| Compound | Space group | System | Method | Remark | Result |
|---|---|---|---|---|---|
| AgIn4SbSe8 | R3m | - | PBEsol | - | DOS near E_F (about ±0.4 eV) 0.156 states/eV per atom |
| Zr4PtSi | P4/mcc | - | HSEsol | - | DOS near E_F (about ±0.4 eV) 0.723 states/eV per atom |
| Ni3PtGeSi3 | R3 | Sb_Ge center, 1/4 substitution | HSE06 | doubtful: the average over energy may be far from the value at the Fermi level itself, and can even change the other way | DOS near E_F (about ±0.4 eV) 0.215 states/eV per atom |
| Ru2BiScO6 | R3 | O_i^× center, simulation box of 30 atoms | HSE06 | doubtful: the average over energy may be far from the value at the Fermi level itself, and can even change the other way | DOS near E_F (about ±0.4 eV) 0.280 states/eV per atom |
| SnAuPd2 | P4/mmm | V_Pd^× center, simulation box of 32 atoms | r2SCAN | - | DOS near E_F (about ±0.4 eV) 0.472 states/eV per atom |
| Sn6Ge5Si | P3m1 | Al_Ge center (site 2 of 5), 1/15 substitution | r2SCAN | - | DOS near E_F (about ±0.4 eV) 0.097 states/eV per atom |
| Co3Ni2Cu5 | P3m1 | Pd substituting for Cu (site 2 of 5), 20% Pd | PBEsol | - | DOS near E_F (about ±0.4 eV) 0.791 states/eV per atom; spin polarization near the Fermi level -52.06 %; net μ_spin per cell 6.276 μ_B; maximum site-projected spin moment 1.769 μ_B |
| Ni3AgAl4 | Im-3m | - | LDA | - | DOS near E_F (about ±0.4 eV) 0.357 states/eV per atom; energy of mixing ΔE_mix (reference states: NiAl and AgAl, both in space group Pm-3m) 57.15 meV/atom |
| SnAgNb4C2 | P-6m2 | - | v2-sregTM | - | DOS near E_F (about ±0.4 eV) 0.542 states/eV per atom |
| Cr4CoCuS8 | F-43m | V_S^× center (next to 3 Cr and 1 Cu), simulation box of 28 atoms | PBEsol | doubtful | DOS near E_F (about ±0.4 eV) 0.429 states/eV per atom; spin polarization near the Fermi level 62.90 %; net μ_spin per cell 17.95 μ_B; maximum site-projected spin moment 2.533 μ_B |
| Mn2AlB2 | P4/mbm | Ti substituting for Mn, 1 in 12 | r2SCAN | - | DOS near E_F (about ±0.4 eV) 0.366 states/eV per atom; spin polarization near the Fermi level 22.38 %; net μ_spin per cell 5.342 μ_B; maximum site-projected spin moment 0.990 μ_B |
| Mo8SrC9 | Cc | dopant pair: middle | r2SCAN | - | DOS near E_F (about ±0.4 eV) 0.442 states/eV per atom |
| beta-GaCo | - | Hf_Co center, 1/16 substitution | rev-vdW-DF2 | - | DOS near E_F (about ±0.4 eV) 0.583 states/eV per atom; spin polarization near the Fermi level 10.73 %; net μ_spin per cell 4.041 μ_B; maximum site-projected spin moment 0.461 μ_B |
| AlCu2Ta | P4/mmm | Al_Cu^× center, simulation box of 32 atoms | SOGGA11 | - | DOS near E_F (about ±0.4 eV) 0.447 states/eV per atom |
| BaSrPd2P2 | P-3m1 | As substituting for P, 1 in 8 | HSE06 | - | DOS near E_F (about ±0.4 eV) 0.314 states/eV per atom |
| Al4Ni3Pt | I4/mmm | - | HSE12 | - | DOS near E_F (about ±0.4 eV) 0.290 states/eV per atom |
| Nb3WPt2Al6 | R3m | - | revTPSS | - | DOS near E_F (about ±0.4 eV) 0.404 states/eV per atom |
| Al8C3N4 | R-3m | Si_Al center (next to 3 C), 12.5% Si-doped | HSE06 | - | DOS near E_F (about ±0.4 eV) 0.112 states/eV per atom |
| La6CoZn2 | P-62m | Ga substituting for Zn, 1 in 6 | PBEsol | - | DOS near E_F (about ±0.4 eV) 1.168 states/eV per atom |
| Bi2Te3-type indium(III) telluride | - | - | HISS | - | DOS near E_F (about ±0.4 eV) 0.190 states/eV per atom |
| Ti2Mo2Rh | I4/mmm | - | PBEsol | - | DOS near E_F (about ±0.4 eV) 0.539 states/eV per atom |
| Y5N | R-3m | - | MS-B86bl | - | DOS near E_F (about ±0.4 eV) 1.102 states/eV per atom |
| WNbS4 | P1 | H_i^× center, simulation box of 36 atoms | rVV10 | - | DOS near E_F (about ±0.4 eV) 0.418 states/eV per atom |
| ZrSi2 | C2/c | V substituting for Zr, 1 in 10 | r2SCAN+SOC | - | DOS near E_F (about ±0.4 eV) 0.308 states/eV per atom |
| Pd8Si2P | P-1 | - | r2SCAN+SOC | - | DOS near E_F (about ±0.4 eV) 0.311 states/eV per atom |
| TaTi3CrC5 | R3m | Nb_Ti center (site 3 of 3), 1/12 substitution | r2SCAN | - | DOS near E_F (about ±0.4 eV) 0.280 states/eV per atom; spin polarization near the Fermi level 34.88 %; net μ_spin per cell 9.442 μ_B; maximum site-projected spin moment 2.197 μ_B |
| Mo4W3Ta | Pmmm | - | r2SCAN | - | DOS near E_F (about ±0.4 eV) 0.440 states/eV per atom |
| Pt4SSe3Te4 | Pm | - | MS1 | - | DOS near E_F (about ±0.4 eV) 0.302 states/eV per atom |
| Fe2CaSiP | I4mm | V_Si^× center, simulation box of 25 atoms | MS1 | doubtful: the cells may be in different spin or electronic states, so their differences needn't come from the stated change | DOS near E_F (about ±0.4 eV) 0.457 states/eV per atom; net μ_spin per cell 12.12 μ_B |
| AgNiLaSi2 | P4/nmm | V_Ag^× center, simulation box of 30 atoms | N12 | - | DOS near E_F (about ±0.4 eV) 0.469 states/eV per atom |
| SnLaMg | P6_3/mmc | As_Sn center, 1/12 substitution | r2SCAN | - | DOS near E_F (about ±0.4 eV) 0.299 states/eV per atom |
| CaCoMnGe2 | I-4m2 | Pb substituting for Ge, 1 in 10 | r2SCAN | doubtful | DOS near E_F (about ±0.4 eV) 0.423 states/eV per atom; spin polarization near the Fermi level 16.55 %; net μ_spin per cell 11.53 μ_B; maximum site-projected spin moment 3.576 μ_B |